| compound | symmetry | theory | result |
|---|---|---|---|
| InSc2Al4N7 | R3m | PET-MAD-S 1.6 (machine-learned potential) | shear modulus (Hill average) 73.06 GPa; Young's modulus (Hill average) 192.1 GPa; elastic constant C11 305.1 GPa; elastic constant C12 110.6 GPa; elastic constant C13 87.03 GPa; elastic constant C33 377.0 GPa |
| MoPdPt | Cmmm | PET-OMat-S (machine-learned potential) | shear modulus (Hill average) 92.53 GPa; Young's modulus (Hill average) 242.0 GPa; Poisson's ratio (Hill average) 0.308; longitudinal speed of sound in a polycrystal 4.821 km/s; transverse speed of sound in a polycrystal 2.540 km/s; elastic Debye temperature 340.3 K |
| AuPAs | P2₁3 | PET-OMAD-S (machine-learned potential) | shear modulus (Hill average) 36.91 GPa; Young's modulus (Hill average) 99.72 GPa; elastic constant C11 170.3 GPa; elastic constant C12 82.01 GPa; elastic constant C44 32.75 GPa; Poisson's ratio (Hill average) 0.351 |
| Cs₂PbHfSe₄ | P2/m | PET-OMat-S (machine-learned potential) | shear modulus (Hill average) 19.35 GPa; Young's modulus (Hill average) 48.42 GPa; Poisson's ratio (Hill average) 0.251; longitudinal speed of sound in a polycrystal 3.096 km/s; transverse speed of sound in a polycrystal 1.785 km/s; elastic Debye temperature 183.8 K |
| Ni₂Co₂PtAl₅ | C2/m | PET-OMat-S (machine-learned potential) | shear modulus (Hill average) 60.78 GPa; Young's modulus (Hill average) 162.2 GPa; Poisson's ratio (Hill average) 0.335; longitudinal speed of sound in a polycrystal 5.702 km/s; transverse speed of sound in a polycrystal 2.843 km/s; elastic Debye temperature 409.4 K |
| LaMg₂Si₂ | P3̄m1 | SevenNet-0 (machine-learned potential) | shear modulus (Hill average) 23.54 GPa; Young's modulus (Hill average) 61.29 GPa; elastic constant C11 85.55 GPa; elastic constant C12 33.13 GPa; elastic constant C13 41.43 GPa; elastic constant C33 62.78 GPa |
| VCuIn₂ | P4/mmm | PET-OMat-S (machine-learned potential) | shear modulus (Hill average) 44.97 GPa; Young's modulus (Hill average) 116.6 GPa; elastic constant C11 147.2 GPa; elastic constant C12 50.16 GPa; elastic constant C13 82.00 GPa; elastic constant C33 138.6 GPa |
| Pt₂Pd₂Fe₅ | C2/m | MACE-MPA-0 (machine-learned potential) | shear modulus (Hill average) 59.58 GPa; Young's modulus (Hill average) 160.2 GPa; Poisson's ratio (Hill average) 0.344; longitudinal speed of sound in a polycrystal 4.623 km/s; transverse speed of sound in a polycrystal 2.252 km/s; elastic Debye temperature 313.6 K |